1. Li<sub>4</sub>GaRuO<sub>6</sub> (space group #5): r2SCAN ΔE<sub>f</sub> -1.9 eV/atom
2. LuMn<sub>2</sub> (space group #63): r2SCAN ρλ product along the least favorable axis 34.6 ×10⁻¹⁶ Ω m², spin polarisation of the current 47 %
3. Cs2SiH6 (space group P-3m1): HSE06 calculated band-gap energy 3.3 eV
4. Ba<sub>2</sub>RuN<sub>3</sub> (space group #64): r2SCAN T<sub>C</sub> 72 K, magnetic transition temperature from mean-field theory (MFT) 92 K, Curie–Weiss temperature 92 K, width of the magnon spectrum 90 meV
5. La<sub>2</sub>PtCu (space group #26): r2SCAN G-modulus 16.1 GPa, Young's modulus E 44.9 GPa, transverse contraction ratio 0.39, theoretical density 8.86 g/cc, K 70.4 GPa, Ranganathan–Ostoja-Starzewski anisotropy index 0.24
6. Rb<sub>2</sub>BePo<sub>2</sub> (space group #72): r²SCAN+rVV10 average QTAIM atomic volume of Rb 31.6 Å^3, average QTAIM atomic volume of Be 4.2 Å^3, average QTAIM atomic volume of Po 61.2 Å^3
7. Sc<sub>3</sub>Zn<sub>3</sub>Al<sub>2</sub> (space group #63): r2SCAN DOS(E<sub>F</sub>) 0.64 per eV per atom
8. Rb<sub>2</sub>Ag<sub>2</sub>NpTe<sub>4</sub> (space group #12): r²SCAN+rVV10 average electron effective mass 3.70 m_e